Formula  Space group  Functional  Energy of formation [eV/atom]
Sc4Se3S2  C2/m  DFT-PBEsol  -1.85
Zn2AlO2N  Cmc21  DFT-r2SCAN  -1.67
ZnHfO₃  R3̄c, rhombohedral  PBE0  -2.73
LiLu₂Te₃  Immm, orthorhombic  r²SCAN+rVV10  -1.40
Sc₃MoN₄  P2/c, monoclinic  DFT-HSE06  -1.67
vaterite-type ErBO₃  C2/c, monoclinic  r²SCAN+rVV10  -3.45
Nb3B2  P4/mbm  DFT-r2SCAN  -0.71
Zn₂HfO₄  C2/m, monoclinic  B3LYP  -2.54
spinel MgIn₂O₄  -  DFT-r2SCAN  -2.14
MgNiGe₂O₆  R3, rhombohedral  DFT-HSE06  -1.92
Ag₂ZnGa  Imm2, orthorhombic  DFT-r2SCAN  -0.01
LaGe  Cmcm  DFT-r2SCAN  -0.94
Ag₂ZnGeTe₄  I4̄, tetragonal  DFT-HSE06  -0.28
Pr₃Pt₈Ga₃  Immm, orthorhombic  DFT-r2SCAN  -0.90
perovskite GdScO₃  -  DFT-r2SCAN  -3.80
CsGdCdSe₃  Cmcm, orthorhombic  DFT-r2SCAN  -1.60